{"formula": "Li6Cl2I3Br", "sg": "P1", "xc": "PBEsol+D3", "remark": "doubtful: it includes the strain energy of another functional's geometry", "formation energy referenced to the Imm2 phases of Li3ClI2 and Li3ClBr2 [meV per atom]": 2.250}